We ran r2SCAN on Ba2OsH6 in Fm-3m and found that its magnetic moment is 0.00 μB/atom.

When rhombohedral N3WY in R3c is calculated with r2SCAN, the volume is 12.2 Å³/atom.

We ran r2SCAN+rVV10 on tetragonal Hg2Zr in I4/mmm and found that its volume is 21.0 Å³/atom.

We ran r2SCAN, of the electrons alone, at long wavelengths on hexagonal BaNaP in P-62m and found that its birefringence is 0.022 and its refractive index is 2.703.

When tetragonal PaTc2 in I4_1/amd is calculated with PET-OMat, the rise of pressure for each kelvin at fixed volume and 300 K by a learned potential is 2.51 MPa/K.

When monoclinic CuLiN2Sr2 in C2/m is calculated with r2SCAN+rVV10, the density is 3.94 g/cm³, the energy above competing phases is 62 meV/atom and the cohesive energy is 3.79 eV/atom.

We ran r2SCAN+rVV10 on trigonal LiScSe2 in P3m1 and found that its density is 3.93 g/cm³, its energy above competing phases is 41 meV/atom and its cohesive energy is 4.61 eV/atom.

We ran r2SCAN on cubic Ga7Pd3 in Im-3m and found that its density is 7.92 g/cm³, its cohesive energy is 3.64 eV/atom and its states at Fermi level is 0.204 per eV per atom.

We ran r2SCAN+rVV10 on orthorhombic Cl2InS2Sc in Pmm2 and found that its density is 3.47 g/cm³ and its cohesive energy is 4.29 eV/atom.

We ran r2SCAN on cubic In3Pd4Y in Im-3m and found that its density is 9.68 g/cm³, its energy above competing phases is 72 meV/atom, its cohesive energy is 4.13 eV/atom and its states at Fermi level is 0.43 per eV per atom.

When hexagonal BaBrHS in P6_3mc is calculated with r2SCAN+rVV10, the largest coupling of a longitudinal thickness vibration is 3.7 %, the largest longitudinal piezoelectric strain coefficient is 6.0 pC/N, the largest longitudinal piezoelectric stress coefficient is 0.26 C/m², the largest longitudinal piezoelectric voltage coefficient is 98.1 mV m/N, the hydrostatic piezoelectric coefficient is 12.8 pC/N and the largest piezoelectric shear coefficient is 7.9 pC/N.

We ran r2SCAN+rVV10 with independent particles and HSE06's gap on trigonal ordered GaSe0.25S0.75 in P3m1 and found that its electronic permittivity by independent particles is 6.41, its spread of the onset of absorption between polarisations is 1.12 eV and its limiting solar efficiency of a film 500 nm thick is 7.9 %.

We ran Boltzmann equation in r2SCAN+rVV10 on CsBi5Te8 in C2/m (temperature: 300) and found that its mean lattice thermal conductivity at 300 K by the Boltzmann equation in r2SCAN is 0.49 W/(m K).

When cubic Cl3Mg3Sb in Pm-3m is calculated with the Wannier-Mott model (on r2SCAN's masses and permittivity), the radius of the exciton by the Wannier-Mott model is 12.8 Å and the binding energy of the exciton by the Wannier-Mott model is 0.128 eV.

When SrPtZn in Pnma is calculated with r2SCAN, the magnetic moment is 0.00 μB/atom.

When tetragonal AlN4SbZn2 in I-4 is calculated with r2SCAN, the magnetic moment is 0.00 μB/atom.

When tetragonal BaC4O4 (barium squarate) in I4/mcm is calculated with r2SCAN, the magnetic moment is 0.00 μB/atom.

We ran HSE06 on cubic GeMoRu in F-43m and found that its computed band gap is 0.11 eV.

We ran r2SCAN on orthorhombic B6C3Nb7 in Cmmm and found that its magnetic moment is 0.00 μB/atom.

We ran r2SCAN on BaPbTi2O6 in Amm2 and found that its electronic permittivity by r2SCAN is 5.84.

We ran r2SCAN on tetragonal Rh2Sb2Sr in I4/mmm (remark: the magnetic order is undecided) and found that its magnetic moment is 0.18 μB/atom.

We ran r2SCAN+U on Li3Ni5FeO9 in C2/m and found that its volume is 8.8 Å³/atom.

When SiClF2 in P-1 is calculated with HSE06, the computed band gap is 2.67 eV.

We ran r2SCAN+rVV10 on La3Si2I2 in Immm and found that its magnetic moment is 0.00 μB/atom.